{"formula": "Fe2Ga2S5", "sg": "#194", "case": "nanosheet, 2 monolayers", "xc": "r2SCAN+rVV10", "remark": "not the ground state", "electron work function [eV]": 4.19}
{"formula": "CsAcTe2(11-20) surface", "sg": "#166", "case": "7.2 Å slab", "xc": "DFT-HSE06", "computed lowest direct bandgap [eV]": 2.036}
{"formula": "Ti4AlN3", "sg": "P63/mmc", "case": "Mn substituting for Ti (3-fold site), 4.17% Mn", "xc": "DFT-PBEsol", "remark": "doubtful: the moment doesn't fit the electron count, so bands are partly filled on this k-mesh", "net spin magnetization integrated over the cell [μ_B]": 2.032, "maximum site-projected spin moment [μ_B]": 2.012}
{"formula": "In5GaSe4S2", "sg": "P3m1", "case": "neutral Ga interstitial, 36-atom cell, from the pure elements", "xc": "DFT (LDA)", "remark": "doubtful: it includes the strain energy of another functional's geometry", "defect formation energy [eV]": 1.12}
{"formula": "SnGeBi4Se8", "sg": "#8", "case": "nanosheet, 2 monolayers", "xc": "DFT (LDA)", "cleavage energy Ecl [J m-2]": 0.34}
{"formula": "AuSb", "sg": "#225", "xc": "HSE12s", "computed E_gap [eV]": 0.00}
{"formula": "In7AlSb8", "sg": "#38", "case": "neutral Al-on-In antisite defect (Al_In) (site 2 of 4), 32 atoms per supercell, pure elements as reference", "xc": "DFT-HSE06", "remark": "doubtful: it includes the strain energy of another functional's geometry", "defect formation energy [eV]": -0.09}
{"formula": "YRu2GeC", "sg": "#63", "case": "La on the Y site (La_Y), La doping level: 16.7%", "xc": "DFT-PBEsol", "N(E) within ~0.4 eV of EF [states/eV per atom]": 0.614}